r2SCAN run on CaNbRu2 (P4/mmm) finished: states at the Fermi level = 0.36 per eV per atom
r2SCAN+rVV10 run on La4GeAs2Te (P2/m) finished: states at the Fermi level = 0.15 per eV per atom
r2SCAN run on Pd15PtZn4 (P4/mmm) finished: states at the Fermi level = 1.20 per eV per atom
r2SCAN run on Pt2Sc2Ge3 (Cmcm) finished: states at the Fermi level = 0.33 per eV per atom
r2SCAN run on Pt2IrSc5 (Pbam) finished: states at the Fermi level = 0.65 per eV per atom
r2SCAN run on Ba2SrCa (P2/m) finished: states at the Fermi level = 1.06 per eV per atom
r2SCAN run on Ba4Pd3Au (Pmm2) finished: states at the Fermi level = 0.42 per eV per atom
r2SCAN run on PtIn2 (C2/m) finished: states at the Fermi level = 0.33 per eV per atom